Computed values

Formula  Space group  Case  Functional  Mean atomic volume [Å^3/atom]
rhombohedral Ti3V2N5  R-3m, rhombohedral  uniaxially strained by +3% along [0001]  r2SCAN  9.3